Calculated properties

At the TASK on r2SCAN geometries level, ZnO (space group P63mc) doped with 1.2×10²¹ cm⁻³ Hf (2.78% of the Zn sublattice) (periodic array of neutral dopants, at the undoped r2SCAN lattice, no spin-orbit coupling) (remark: not checked against measurements) shows a band velocity at the Fermi surface normalized to the undoped band's (corrected for the dopant array's band folding) of 0.99, a band-unfolding weight on the Fermi surface of 97 %, a proportion of the band's wavefunction weight on Hf sites at E = E$_{F}$ of 1.2 % and a fraction of the band on the replaced host atom prior to doping, at the Fermi surface of 1.2 %. At the HSE06 on r2SCAN geometries level, ZnO (space group P63mc) doped with 2.6×10²¹ cm⁻³ Ti (6.25% of the Zn sublattice) (periodic array of neutral dopants, at the undoped r2SCAN lattice, no spin-orbit coupling) (remark: not checked against measurements) shows a band velocity at the Fermi surface normalized to the undoped band's (corrected for the dopant array's band folding) of 1.01, a band-unfolding weight on the Fermi surface of 94 %, a proportion of the band's wavefunction weight on Ti sites at E = E$_{F}$ of 3.4 % and a fraction of the band on the replaced host atom prior to doping, at the Fermi surface of 2.7 %. At the LAK on r2SCAN geometries level, F-43m GaAs containing 3.4×10²⁰ cm⁻³ of Te_As defects (1.56% of As sites) (periodic array of neutral dopants, at the undoped r2SCAN lattice, no spin-orbit coupling) (remark: not checked against measurements) shows a band velocity at the Fermi surface normalized to the undoped band's (corrected for the dopant array's band folding) of 1, a band-unfolding weight on the Fermi surface of 99 %, a proportion of the band's wavefunction weight on Te sites at E = E$_{F}$ of 1.3 % and a fraction of the band on the replaced host atom prior to doping, at the Fermi surface of 0.6 %. At the LAK on r2SCAN geometries level, Si$_{3}$Ge:Sb (P-4m2, 4.17% of Si sites, [Sb] = 1.5×10²¹ cm⁻³) (ordered alloy, periodic array of neutral dopants, site beside 2 Si and 2 Ge, at the undoped r2SCAN lattice, site symmetry mm2, no spin-orbit coupling) (remark: not checked against measurements; another form is close in energy, and other methods may prefer it) shows a band velocity at the Fermi surface normalized to the undoped band's (corrected for the dopant array's band folding) of 0.99, a band-unfolding weight on the Fermi surface of 96 %, a proportion of the band's wavefunction weight on Sb sites at E = E$_{F}$ of 8.6 % and a fraction of the band on the replaced host atom prior to doping, at the Fermi surface of 3.0 %. According to TASK on r2SCAN geometries, R3m-structured InGaZnO$_{4}$ with 7.7×10²⁰ Sc atoms per cubic centimeter in place of 6.25% of its In atoms (crystal with Ga and Zn in separate layers, periodic array of neutral dopants, at the undoped r2SCAN lattice, no spin-orbit coupling) (remark: not checked against measurements) has a CB velocity ratio (doped/undoped, corrected for zone folding, at the E$_{F}$ expected for 1 e⁻ per dopant) of 1, a retained spectral weight (unfolded conduction band, at the level for 1 electron/dopant) of 98 %, a Sc character of the conduction band at the Fermi level corresponding to one electron per dopant of 0.3 % and a pre-doping CB weight on the replaced atom at E$_{F}$ for 1 e⁻ per dopant of 1.7 %. At the HSE06 on r2SCAN geometries level, Si$_{3}$Ge:Sn (P-4m2, 12.5% of Ge sites, [Sn] = 1.5×10²¹ cm⁻³) (ordered alloy, periodic array of neutral dopants, at the undoped r2SCAN lattice, no spin-orbit coupling) (remark: not checked against measurements) shows a CB velocity ratio (doped/undoped, corrected for zone folding, at the E$_{F}$ expected for 1 e⁻ per dopant) of 1, a retained spectral weight (unfolded conduction band, at the level for 1 electron/dopant) of 98 %, a Sn character of the conduction band at the Fermi level corresponding to one electron per dopant of 4.9 % and a pre-doping CB weight on the replaced atom at E$_{F}$ for 1 e⁻ per dopant of 4.4 %. According to r2SCAN meta-GGA, F-43m GaAs containing 6.9×10²⁰ cm⁻³ of Mg_Ga defects (3.12% of Ga sites) (periodic array of neutral dopants, at the undoped r2SCAN lattice, no spin-orbit coupling) (remark: not checked against measurements) has a band velocity at the Fermi surface normalized to the undoped band's (corrected for the dopant array's band folding) of 0.96, a band-unfolding weight on the Fermi surface of 95 %, a proportion of the band's wavefunction weight on Mg sites at E = E$_{F}$ of 0.6 % and a fraction of the band on the replaced host atom prior to doping, at the Fermi surface of 0.9 %. At the TASK on r2SCAN geometries level, InAs (F-43m) with Cd on 3.7% of the In sites (6.6×10²⁰ cm⁻³) (periodic array of neutral dopants, at the undoped r2SCAN+rVV10 lattice, no spin-orbit coupling) (remark: not checked against measurements) shows a band velocity at the Fermi surface normalized to the undoped band's (corrected for the dopant array's band folding) of 0.98, a band-unfolding weight on the Fermi surface of 94 %, a proportion of the band's wavefunction weight on Cd sites at E = E$_{F}$ of 3.1 % and a fraction of the band on the replaced host atom prior to doping, at the Fermi surface of 0.9 %. According to TASK on r2SCAN geometries, F-43m SiGe containing 3.7×10²⁰ cm⁻³ of Sb_Si defects (1.56% of Si sites) (ordered alloy, periodic array of neutral dopants, at the undoped r2SCAN lattice, no spin-orbit coupling) (remark: not checked against measurements) has a band velocity at the Fermi surface normalized to the undoped band's (corrected for the dopant array's band folding) of 0.99, a band-unfolding weight on the Fermi surface of 96 %, a proportion of the band's wavefunction weight on Sb sites at E = E$_{F}$ of 3.6 % and a fraction of the band on the replaced host atom prior to doping, at the Fermi surface of 0.7 %. According to r2SCAN meta-GGA, F-43m SiGe containing 7.3×10²⁰ cm⁻³ of In_Si defects (3.12% of Si sites) (ordered alloy, periodic array of neutral dopants, at the undoped r2SCAN lattice, no spin-orbit coupling) (remark: not checked against measurements) has a band velocity at the Fermi surface normalized to the undoped band's (corrected for the dopant array's band folding) of 0.97, a band-unfolding weight on the Fermi surface of 78 %, a proportion of the band's wavefunction weight on In sites at E = E$_{F}$ of 7.0 % and a fraction of the band on the replaced host atom prior to doping, at the Fermi surface of 1.3 %. At the r2SCAN meta-GGA level, F-43m GaAs containing 3.4×10²⁰ cm⁻³ of Mg_Ga defects (1.56% of Ga sites) (periodic array of neutral dopants, at the undoped r2SCAN lattice, no spin-orbit coupling) (remark: not checked against measurements) shows a band velocity at the Fermi surface normalized to the undoped band's (corrected for the dopant array's band folding) of 0.96, a band-unfolding weight on the Fermi surface of 96 %, a proportion of the band's wavefunction weight on Mg sites at E = E$_{F}$ of 0.4 % and a fraction of the band on the replaced host atom prior to doping, at the Fermi surface of 0.4 %. At the LAK on r2SCAN geometries level, ZnO (space group P63mc) doped with 1.2×10²¹ cm⁻³ Ga (2.78% of the Zn sublattice) (periodic array of neutral dopants, at the undoped r2SCAN lattice, no spin-orbit coupling) (remark: not checked against measurements) shows a band velocity at the Fermi surface normalized to the undoped band's (corrected for the dopant array's band folding) of 1, a band-unfolding weight on the Fermi surface of 98 %, a proportion of the band's wavefunction weight on Ga sites at E = E$_{F}$ of 2.2 % and a fraction of the band on the replaced host atom prior to doping, at the Fermi surface of 1.2 %. At the r2SCAN meta-GGA level, ZnO (space group P63mc) doped with 2.6×10²¹ cm⁻³ Al (6.25% of the Zn sublattice) (periodic array of neutral dopants, at the undoped r2SCAN lattice, no spin-orbit coupling) (remark: not checked against measurements) shows a band velocity at the Fermi surface normalized to the undoped band's (corrected for the dopant array's band folding) of 0.99, a band-unfolding weight on the Fermi surface of 96 %, a proportion of the band's wavefunction weight on Al sites at E = E$_{F}$ of 1.6 % and a fraction of the band on the replaced host atom prior to doping, at the Fermi surface of 2.6 %. According to LAK on r2SCAN geometries, InGaZnO4 (R3m) with Nb on 25% of the Zn sites (3.1×10²¹ cm⁻³) (crystal with Ga and Zn in separate layers, periodic array of neutral dopants, at the undoped r2SCAN lattice, no spin-orbit coupling) (remark: not checked against measurements) has a band velocity at the Fermi surface normalized to the undoped band's (corrected for the dopant array's band folding) of 0.99, a band-unfolding weight on the Fermi surface of 95 %, a proportion of the band's wavefunction weight on Nb sites at E = E$_{F}$ of 1.9 % and a fraction of the band on the replaced host atom prior to doping, at the Fermi surface of 2.0 %. According to TASK on r2SCAN geometries, F-43m GaAs containing 8.1×10²⁰ cm⁻³ of Zn_Ga defects (3.7% of Ga sites) (periodic array of neutral dopants, at the undoped r2SCAN lattice, no spin-orbit coupling) (remark: not checked against measurements) has a band velocity at the Fermi surface normalized to the undoped band's (corrected for the dopant array's band folding) of 0.99, a band-unfolding weight on the Fermi surface of 95 %, a proportion of the band's wavefunction weight on Zn sites at E = E$_{F}$ of 2.9 % and a fraction of the band on the replaced host atom prior to doping, at the Fermi surface of 1.0 %. According to LAK on r2SCAN geometries, Tl-doped SiGe (F-43m, 6.25% of Ge sites substituted, 1.5×10²¹ cm⁻³) (ordered alloy, periodic array of neutral dopants, at the undoped r2SCAN lattice, no spin-orbit coupling) (remark: not checked against measurements; the mass is rough, as the band is strongly mixed) has a band velocity at the Fermi surface normalized to the undoped band's (corrected for the dopant array's band folding) of 0.99. According to LAK on r2SCAN geometries, ZnO:Sb (P6₃mc) with [Sb] = 5.9×10²⁰ cm⁻³ (1.39% of Zn sites) (periodic array of neutral dopants, at the undoped r2SCAN lattice, site symmetry 3m, no spin-orbit coupling) (remark: not checked against measurements; another form is close in energy, and other methods may prefer it) has a band velocity at the Fermi surface normalized to the undoped band's (corrected for the dopant array's band folding) of 0.92, a band-unfolding weight on the Fermi surface of 86 %, a proportion of the band's wavefunction weight on Sb sites at E = E$_{F}$ of 3.1 % and a fraction of the band on the replaced host atom prior to doping, at the Fermi surface of 0.7 %. At the TASK on r2SCAN geometries level, Si3Ge (P-4m2) with As on 0.694% of the Si sites (2.5×10²⁰ cm⁻³) (ordered alloy, periodic array of neutral dopants, site beside 2 Si and 2 Ge, at the undoped r2SCAN lattice, site symmetry mm2, no spin-orbit coupling) (remark: not checked against measurements; another form is close in energy, and other methods may prefer it) shows a band velocity at the Fermi surface normalized to the undoped band's (corrected for the dopant array's band folding) of 1, a band-unfolding weight on the Fermi surface of 98 %, a proportion of the band's wavefunction weight on As sites at E = E$_{F}$ of 1.2 % and a fraction of the band on the replaced host atom prior to doping, at the Fermi surface of 0.5 %. At the LAK on r2SCAN geometries level, Si$_{3}$Ge:In (P-4m2, 12.5% of Ge sites, [In] = 1.5×10²¹ cm⁻³) (ordered alloy, periodic array of neutral dopants, at the undoped r2SCAN lattice, no spin-orbit coupling) (remark: not checked against measurements; the mass is rough, as the band is strongly mixed) shows a band velocity at the Fermi surface normalized to the undoped band's (corrected for the dopant array's band folding) of 0.98. At the r2SCAN meta-GGA level, F-43m SiGe containing 3.7×10²⁰ cm⁻³ of Sn_Si defects (1.56% of Si sites) (ordered alloy, periodic array of neutral dopants, at the undoped r2SCAN lattice, no spin-orbit coupling) (remark: not checked against measurements) shows a CB velocity ratio (doped/undoped, corrected for zone folding, at the E$_{F}$ expected for 1 e⁻ per dopant) of 1, a retained spectral weight (unfolded conduction band, at the level for 1 electron/dopant) of 99 %, a Sn character of the conduction band at the Fermi level corresponding to one electron per dopant of 0.8 % and a pre-doping CB weight on the replaced atom at E$_{F}$ for 1 e⁻ per dopant of 0.7 %. At the HSE06 on r2SCAN geometries level, In2O3 (Ia-3) with La on 3.12% of the In sites (9.5×10²⁰ cm⁻³) (periodic array of neutral dopants, site beside 6 O, at the undoped r2SCAN lattice, site symmetry 2, no spin-orbit coupling) (remark: not checked against measurements; another form is close in energy, and other methods may prefer it) shows a CB velocity ratio (doped/undoped, corrected for zone folding, at the E$_{F}$ expected for 1 e⁻ per dopant) of 0.99, a retained spectral weight (unfolded conduction band, at the level for 1 electron/dopant) of 96 %, a La character of the conduction band at the Fermi level corresponding to one electron per dopant of 0.3 % and a pre-doping CB weight on the replaced atom at E$_{F}$ for 1 e⁻ per dopant of 1.6 %. According to LAK on r2SCAN+rVV10 geometries, phosphorus-doped 2H-WS$_{2}$ (P63/mmc) at a doping level of 5.7×10²⁰ atoms/cm³ (1.56% S-site substitution) (bulk layered crystal, periodic array of neutral dopants, at the undoped r2SCAN+rVV10 lattice, no spin-orbit coupling) (remark: not checked against measurements) has a band velocity at the Fermi surface normalized to the undoped band's (corrected for the dopant array's band folding) of 0.96, a band-unfolding weight on the Fermi surface of 82 %, a proportion of the band's wavefunction weight on P sites at E = E$_{F}$ of 4.9 % and a fraction of the band on the replaced host atom prior to doping, at the Fermi surface of 0.5 %. According to r2SCAN meta-GGA, cubic In$_{2}$O$_{3}$ (Ia-3) doped with 1.9×10²¹ cm⁻³ Hf (6.25% of the In sites) (periodic array of neutral dopants, site beside 6 O, at the undoped r2SCAN lattice, site symmetry 2, no spin-orbit coupling) (remark: not checked against measurements; another form is close in energy, and other methods may prefer it) has a band velocity at the Fermi surface normalized to the undoped band's (corrected for the dopant array's band folding) of 0.96, a band-unfolding weight on the Fermi surface of 95 %, a proportion of the band's wavefunction weight on Hf sites at E = E$_{F}$ of 1.8 % and a fraction of the band on the replaced host atom prior to doping, at the Fermi surface of 3.4 %. According to LAK on r2SCAN geometries, F-43m SiGe containing 7.3×10²⁰ cm⁻³ of Tl_Si defects (3.12% of Si sites) (ordered alloy, periodic array of neutral dopants, at the undoped r2SCAN lattice, no spin-orbit coupling) (remark: not checked against measurements; the mass is rough, as the band is strongly mixed) has a band velocity at the Fermi surface normalized to the undoped band's (corrected for the dopant array's band folding) of 0.95. According to HSE06 on r2SCAN geometries, 3C-SiC (space group F-43m) doped with 1.5×10²¹ cm⁻³ Sn occupying 3.12% of the C sites (periodic array of neutral dopants, at the undoped r2SCAN lattice, no spin-orbit coupling) (remark: not checked against measurements) has a CB velocity ratio (doped/undoped, corrected for zone folding, at the E$_{F}$ expected for 1 e⁻ per dopant) of 1.01, a retained spectral weight (unfolded conduction band, at the level for 1 electron/dopant) of 84 %, a Sn character of the conduction band at the Fermi level corresponding to one electron per dopant of 4.5 % and a pre-doping CB weight on the replaced atom at E$_{F}$ for 1 e⁻ per dopant of 0.9 %. According to LAK on r2SCAN geometries, heavily chlorine-doped SnO$_{2}$ (P42/mnm) with 1.56% oxygen-site substitution (8.6×10²⁰ cm⁻³) (periodic array of neutral dopants, at the undoped r2SCAN lattice, site symmetry mm2, no spin-orbit coupling) (remark: not checked against measurements; another form is close in energy, and other methods may prefer it) has a band velocity at the Fermi surface normalized to the undoped band's (corrected for the dopant array's band folding) of 0.99, a band-unfolding weight on the Fermi surface of 98 %, a proportion of the band's wavefunction weight on Cl sites at E = E$_{F}$ of 0.9 % and a fraction of the band on the replaced host atom prior to doping, at the Fermi surface of 0.7 %. At the r2SCAN meta-GGA level, SnO2 (P42/mnm) with Zr on 3.12% of the Sn sites (8.6×10²⁰ cm⁻³) (periodic array of neutral dopants, at the undoped r2SCAN lattice, no spin-orbit coupling) (remark: not checked against measurements) shows a CB velocity ratio (doped/undoped, corrected for zone folding, at the E$_{F}$ expected for 1 e⁻ per dopant) of 0.98, a retained spectral weight (unfolded conduction band, at the level for 1 electron/dopant) of 96 %, a Zr character of the conduction band at the Fermi level corresponding to one electron per dopant of 0.3 % and a pre-doping CB weight on the replaced atom at E$_{F}$ for 1 e⁻ per dopant of 1.7 %. At the HSE06 on r2SCAN geometries level, Si$_{3}$Ge:In (P-4m2, 4.17% of Si sites, [In] = 1.5×10²¹ cm⁻³) (ordered alloy, periodic array of neutral dopants, site beside 2 Si and 2 Ge, at the undoped r2SCAN lattice, site symmetry mm2, no spin-orbit coupling) (remark: not checked against measurements; another form is close in energy, and other methods may prefer it; the mass is rough, as the band is strongly mixed) shows a band velocity at the Fermi surface normalized to the undoped band's (corrected for the dopant array's band folding) of 1. At the r2SCAN meta-GGA level, H-substituted SnO$_{2}$ (P42/mnm, O-site dopant fraction x = 3.12%, N_H = 1.7×10²¹ cm⁻³) (periodic array of neutral dopants, at the undoped r2SCAN lattice, no spin-orbit coupling) (remark: not checked against measurements; the mass is rough, as the band is strongly mixed) shows a band velocity at the Fermi surface normalized to the undoped band's (corrected for the dopant array's band folding) of 0.72. At the LAK on r2SCAN geometries level, β-Ga2O3 (C2/m) with Al on 2.5% of the Ga sites (9.5×10²⁰ cm⁻³) (periodic array of neutral dopants, site beside 6 O, at the undoped r2SCAN lattice, site symmetry m, no spin-orbit coupling) (remark: not checked against measurements; another form is close in energy, and other methods may prefer it) shows a CB velocity ratio (doped/undoped, corrected for zone folding, at the E$_{F}$ expected for 1 e⁻ per dopant) of 0.99, a retained spectral weight (unfolded conduction band, at the level for 1 electron/dopant) of 100 %, an Al character of the conduction band at the Fermi level corresponding to one electron per dopant of 0.4 % and a pre-doping CB weight on the replaced atom at E$_{F}$ for 1 e⁻ per dopant of 1.3 %. At the TASK on r2SCAN geometries level, R3m-structured InGaZnO$_{4}$ with 7.7×10²⁰ Ge atoms per cubic centimeter in place of 6.25% of its Ga atoms (crystal with Ga and Zn in separate layers, periodic array of neutral dopants, at the undoped r2SCAN lattice, no spin-orbit coupling) (remark: not checked against measurements) shows a band velocity at the Fermi surface normalized to the undoped band's (corrected for the dopant array's band folding) of 1.01, a band-unfolding weight on the Fermi surface of 97 %, a proportion of the band's wavefunction weight on Ge sites at E = E$_{F}$ of 2.9 % and a fraction of the band on the replaced host atom prior to doping, at the Fermi surface of 1.1 %. At the HSE06 on r2SCAN geometries level, C-doped SiGe (F-43m, 6.25% of Si sites substituted, 1.5×10²¹ cm⁻³) (ordered alloy, periodic array of neutral dopants, at the undoped r2SCAN lattice, no spin-orbit coupling) (remark: not checked against measurements) shows a CB velocity ratio (doped/undoped, corrected for zone folding, at the E$_{F}$ expected for 1 e⁻ per dopant) of 0.93, a retained spectral weight (unfolded conduction band, at the level for 1 electron/dopant) of 81 %, a C character of the conduction band at the Fermi level corresponding to one electron per dopant of 5.4 % and a pre-doping CB weight on the replaced atom at E$_{F}$ for 1 e⁻ per dopant of 3.0 %.